| Crystal | Method | Hole barrier from the first layer into the second [eV] | Theoretical first layer's gap [eV] | Theoretical second layer's gap [eV] |
|---|---|---|---|---|
| BiScO3/LaIn0.5Sc0.5O3 heterostructure, strained to KNbO3 (001) | a dielectric-dependent hybrid + spin-orbit coupling | 0.791 | 3.518 | 6.528 |